InGaZnO4 in the amorphous phase, O atom (of a hydroxyl; neighbours Zn at 2.00 Å (which has 4 O), Zn at 2.15 Å (4 O), In at 2.18 Å (6 O); H at 0.979 Å; 0.98 Å from the defect) at interstitial H (charge +1; as a hydroxyl; nearest metals Zn at 2.5 Å, Zn at 2.5 Å, In at 2.6 Å, Zn at 2.7 Å and Ga at 3.1 Å), spectrum broadened by 1 eV, photon energies calibrated using the experimental ZnO peak; r2SCAN with half a core hole (remark: such values missed their lab check; a learned potential made the glass; includes a lasting rearrangement of the glass); onset of the O K-edge absorption (where the cross-section reaches 0.25 Mb): 533.80 eV; centroid of the O K-edge absorption (over 528 to 548 eV): 540.15 eV; peak energy of the O K-edge absorption (1st of 2 peaks): 535.0 eV; peak energy of the O K-edge absorption (2nd of 2 peaks): 539.1 eV